formula  system  functional  remark  E$_{kin}$(reflected Cl) [eV]  E$_f$/E$_i$ of the scattered Cl [%]  angle of emergence of the backscattered Cl from the normal [deg]  angular deflection of the scattered chlorine from its initial direction [deg]
Br-passivated 2×1 Si(100) surface with each dimer atom capped by a single Br  one impact of a neutral 5 eV Cl atom, incident along the normal, on a line that passes 0.93 Å from Br 2.1 Å above the top and 0.70 Å from Si at the top, slab at 0 K  r²SCAN molecular dynamics  not checked against measurements; one trajectory, not a mean  1.36  27.2  52  128